First-principles data

Q: What does DD-PBE0 on HSE06 geometries give for an O-site vacancy next to a Ti-on-Hf substitution in o-hafnium(IV) oxide (space group Pca21) (charge -1, spin 1/2, on the O site with 4 Hf at a mean 2.18 Å, about C1 symmetry, nucleus: O with 3 Hf at 2.09 to 2.25 Å and 1 Ti at 2.13 Å, 2.13 Å from the atom with the most spin) (remark: the electron may be partly the host's own)?
A: The ¹⁷O isotropic hyperfine coupling constant is 1.35 MHz, the anisotropic ¹⁷O hyperfine coupling constant b (A∥ = a + 2b) is -2.54 MHz, the ¹⁷O quadrupole coupling constant is -1.22 MHz and the integrated spin magnetization in the atom's Voronoi volume is 0.027 electrons.

Q: What does r2SCAN on HSE06 geometries give for Pb on Zr's site in monoclinic ZrO2 (space group P21/c) (charge -1, spin 1/2, about C1 symmetry, nucleus: O with 3 Zr at 2.10 to 2.22 Å and 1 Pb at 2.43 Å, 2.43 Å from the atom with the most spin) (remark: this charge is never the stable one; in a test radical the isotropic part was over 25% off the all-electron value)?
A: The ¹⁷O isotropic hyperfine coupling constant is -37.3 MHz and the anisotropic ¹⁷O hyperfine coupling constant b (A∥ = a + 2b) is -7.66 MHz.

Task: estimate the PBEsol on HSE06 geometries result for an Au-on-Al substitution in alpha-aluminum(III) oxide (space group R-3c) (charge 0, spin 1, about C3 symmetry, nucleus: O with 4 Al at 1.83 to 2.00 Å, 4.21 Å from the atom with the most spin, mean of 3 alike).
Answer: ¹⁷O isotropic hyperfine coupling constant -3.03 MHz, anisotropic ¹⁷O hyperfine coupling constant b (A∥ = a + 2b) -1.06 MHz, ¹⁷O quadrupole coupling constant 2.01 MHz and integrated spin magnetization in the atom's Voronoi volume 0.012 electrons